First-principles data

formula, space group, case, method, remark, result, lab value
Rh3Pt5, I-4m2, -, BEEF-vdW, -, atomic volume 15.3 Å³/atom, -
tetragonal BaCaCo2Si2, "P4mm, No. 99", -, DFT-r2SCAN, -, calculated density 4.289 g/cm^3; mean nearest-neighbor separation 2.554 Å; unit-cell parameter a 3.890 Å; c lattice constant 8.994 Å; average of the 4 shortest interatomic distances from the Co site 2.247 Å, -
rhombohedral H4GeNBr3, "R3, No. 146", cell parameters taken from H4GeNCl3, HSE06+D3, -, photon energy at which the absorption coefficient reaches 10 μm⁻¹ 2.803 eV; optical reflectance for 589 nm light 15.67 %; optical constant n at 589 nm 2.310; k at 589 nm 0.002; optical constant n at 193 nm 1.861; k at 193 nm 0.664, -
trigonal BeS, "P-3m1, No. 164", -, HSE06+D3, -, unit-cell parameter a 3.443 Å; c lattice constant 6.145 Å; calculated density 2.162 g/cm^3; mean nearest-neighbor separation 2.076 Å, "BeS (ZnS type, F-43m): density 2.36 g/cm³"
Ag2ZnGeSe2Te2, C2, on the lattice of Ag2ZnSiSe2Te2, DFT-HSE06, -, calculated Eg 0.65 eV, -
orthorhombic CsPbIBr2, "Cmc21, No. 36", -, PBE0, -, calculated lowest direct bandgap 4.348 eV, -
trigonal Ce2AgAuSi2, "P3m1, No. 156", -, DFT-r2SCAN, -, atomic volume 22.5 Å³/atom, -
Sc3Au2Cu, P-3m1, -, DFT-HSE06, -, density of states N(E) averaged over approximately EF ± 0.4 eV 0.520 states/eV per atom, -
hexagonal Mn3ZnC2, "P63/mmc, No. 194", without spin polarization, DFT-HSE06, -, atomic volume 9.7 Å³/atom, -
Zn3GeO, Pm-3m, -, MACE-MPA-0 (machine-learned potential), -, formation energy per atom -0.22 eV/atom, -
orthorhombic TiSiO4, "Cmmm, No. 65", -, DFT-PBEsol, doubtful: two programs disagree under PBEsol, ε(0) 125.7, "Ti0.5Si0.5O2 (alloy): static permittivity 23 (sol-gel film calcined at 600 C, 0.5 kHz to 13 MHz, approximate)"
rhombohedral Au4Ag3In3Sn2, "R3m, No. 160", -, PET-OMat-S (machine-learned potential), -, atomic volume 23.7 Å³/atom, -
trigonal PbCd5S4Se2, "P3m1, No. 156", -, BEEF-vdW, -, calculated Eg 0.68 eV, -
hexagonal CaYSe2, "P63/mmc, No. 194", -, WC, -, density of states N(E) averaged over approximately EF ± 0.2 eV 0.378 states/eV per atom, -
rhombohedral KInI3, "R-3, No. 148", -, DFT-r2SCAN, -, calculated lowest direct bandgap 1.225 eV, -
orthorhombic WRuCoAl, "Pmmm, No. 47", -, DFT-PBEsol, doubtful, MAE per atom (> 0 for easy axis) 0.343 meV/atom; uniaxial magnetocrystalline anisotropy constant Ku (positive for easy axis) 4.111 MJ/m³, -